[DFT (r2SCAN)] monoclinic ZrO2 (P21/c), niobium substituting for zirconium adjacent to silicon substituting for zirconium, charge 0, C1 symmetry, atom: the defect's Si, with 4 O as neighbours: maximum eigenvalue of the atom's 3×3 on-site Hessian block (all other atoms frozen) = 41.6 eV/Å², second-largest eigenvalue of the single-atom Hessian (all other atoms frozen) = 38.1 eV/Å², on-site IFC (softest axis, other atoms fixed) = 25.9 eV/Å²